Calculated properties

Crystal; Symmetry; Case; Theory; Result; experimental value
GeSi4C5; C2; neutral Li interstitial, 40-atom cell, from the pure elements; PBEsol; defect formation energy 1.8 eV; -
N1 V8 (100) surface; P42/mnm; d_slab = 8.6 Å; r2SCAN; "nearest-neighbor distance averaged over all atoms 2.200 Å; geometric slab thickness excluding atomic radii 7.137 Å; minimum nearest-neighbour distance 1.873 Å"; -
Hf2 Mn1 O3; P-62c; -; SOGGA11; E_f -1.9 eV/atom; -
Hg1 S1 (100) surface; Pmn21; d_slab = 15.3 Å; MVS; VBM depth below vacuum 6.0 eV; Hg1 S1 (phase not stated): ionisation energy = 5.9 eV (photoelectric threshold)